[r²SCAN] Hf4N3 [R3m]: largest atomic magnetic moment = 0.10 μ_B, magnetization = 0.09 T, spin polarization ratio at the Fermi energy (absolute value) = 69 %